Simulation summary

reaction Mo(C6H6)* → Mo* + C6H6* on Mo(110) precovered with 4.5 CN per nm², 1.12 nm² cell by r2SCAN+rVV10//rev-vdW-DF2 (remark: the same calculation in rev-vdW-DF2 missed its lab check on clean surfaces' barriers; the layer rearranges into a higher form than its reference, and a lower one may exist; only an estimate, as no saddle converged) -> activation energy (Ea) relative to the adsorbed reactant state 2.66 eV, Ea,rev (from separately adsorbed products) 2.28 eV
decomposition of surface-bound BH₂F to surface-bound BH₂ and fluorine adatom on W(110) by r2SCAN+rVV10//rev-vdW-DF2 (remark: the same calculation in rev-vdW-DF2 missed its lab check) -> activation energy (Ea) relative to the adsorbed reactant state 0.50 eV, saddle-point energy with respect to the gaseous reactant -2.03 eV
decomposition of surface-bound CH₂CHOH to surface-bound CH₂COH and hydrogen adatom on Rh(111) by RPBE//rev-vdW-DF2 -> activation energy (Ea) relative to the adsorbed reactant state 0.38 eV, saddle-point energy with respect to the gaseous reactant 0.11 eV
CH₃C(C)(CH₃)NH₂(ads) → CH₃C(C)CH₃(ads) + NH₂(ads) on Ir(111) by optB88-vdW//rev-vdW-DF2 (remark: the same calculation in rev-vdW-DF2 missed its lab check) -> activation energy (Ea) relative to the adsorbed reactant state 0.89 eV
surface reaction MoNCl(ads) → MoN(ads) + Cl(ads) on the Mo/N-terminated (001) plane of β-Mo₂N by rev-vdW-DF2 (remark: this method missed its lab check; the saddle has no imaginary mode on a rigid slab) -> activation energy (Ea) relative to the adsorbed reactant state 0.72 eV
reaction W((CH3)3CN)2(N(CH3)2)2* → W((CH3)3CN)2(N(CH3)2)* + N(CH3)2* on Si-terminated tetragonal WSi2(112) by optB88-vdW//rev-vdW-DF2 (remark: the same calculation in rev-vdW-DF2 missed its lab check) -> activation energy (Ea) relative to the adsorbed reactant state 0.57 eV, saddle-point energy with respect to the gaseous reactant -2.34 eV
reaction Ru(CH3C(CH)CHC(CH2)CH3)(dmpd)* → Ru(dmpd)* + CH3C(CH)CHC(CH2)CH3* on Ru(0001), dmpd: 2,4-dimethylpentadienyl by r2SCAN+rVV10//rev-vdW-DF2 (remark: the same calculation in rev-vdW-DF2 missed its lab check) -> activation energy (Ea) relative to the adsorbed reactant state 0.46 eV
RuCl₂(a) → RuCl(a) + Cl(a) on the (110) face of CsCl-prototype RuSi terminated by both Ru and Si by RPBE//rev-vdW-DF2 -> activation energy (Ea) relative to the adsorbed reactant state 0.87 eV
decomposition of surface-bound CH₃NHC to surface-bound CH₃NC and hydrogen adatom on Cu(111) by RPBE//rev-vdW-DF2 -> activation energy (Ea) relative to the adsorbed reactant state 1.60 eV
*SiH₃Cl → *SiH₂Cl + *H on the Ni/Si-terminated NiSi(111) facet by optB88-vdW//rev-vdW-DF2 (remark: the same calculation in rev-vdW-DF2 missed its lab check; the saddle is mainly another motion than the bond's breaking) -> activation energy (Ea) relative to the adsorbed reactant state 0.22 eV, saddle-point energy with respect to the gaseous reactant -0.19 eV
reaction Ti(C6H6)2* → Ti(cyclo[CCHCHCHCHCH])(C6H6)* + H* on Si-terminated C49-TiSi2(021) (axes a < c < b) by optB88-vdW//rev-vdW-DF2 (remark: the same calculation in rev-vdW-DF2 missed its lab check) -> activation energy (Ea) relative to the adsorbed reactant state 0.55 eV, saddle-point energy with respect to the gaseous reactant -0.46 eV
the reaction SiH2N(C(CH3)(NCH(CH3)2))(CH(CH3)2)* → SiHN(C(CH3)(NCH(CH3)2))(CH(CH3)2)* + H* on Co/Si-terminated CoSi(100) by rev-vdW-DF2 (remark: this method missed its lab check) -> activation energy (Ea) relative to the adsorbed reactant state 0.25 eV